DFT results

Crystal  Case  Theory  Remark  Result
reaction Rh(acac)(CO)2* → Rh(CH3C(O)CC(CH3)O)(CO)2* + H* on Al/Rh-terminated RhAl(110)  acac: acetylacetonate  optB88-vdW//rev-vdW-DF2  this method puts whole depositions too far uphill  reaction energy (each species adsorbed separately) -0.42 eV
orthorhombic RhGe  after r2SCAN structural relaxation, unit cell with b < a < c  r2SCAN with spin–orbit coupling  -  product ρλ of resistivity and mean free path (constant mean free path, along a) 33.2 ×10⁻¹⁶ Ω m²; product ρλ of resistivity and mean free path (constant mean free path, along b) 7.72 ×10⁻¹⁶ Ω m²; product ρλ of resistivity and mean free path (constant mean free path, along c) 19.1 ×10⁻¹⁶ Ω m²; product ρλ of resistivity and mean free path (constant mean free path, from the conductivity's mean over directions) 14.2 ×10⁻¹⁶ Ω m²
CH2C(CH2)CHO* → CH2C(CH2)CO* + H* on Ru(10-11)  -  optB88-vdW//rev-vdW-DF2  the same calculation in rev-vdW-DF2 missed its lab check  activation barrier from the adsorbed reactant 0.50 eV
t-phase ZrO2 (P42/nmc) with 3.12% Mg (cation-site basis) and 1.56% compensating O vacancies (O-site basis)  lattice-matched to the polar phase's (001) plane under -3% biaxial strain, own minimum-energy orientation, cation disorder from a single Zr31MgO63 SQS  GGA-PBEsol  not checked against measurements  shortest edge of the pseudocubic cell 4.897 Å; middle edge of the pseudocubic cell 5.090 Å; longest edge of the pseudocubic cell 5.205 Å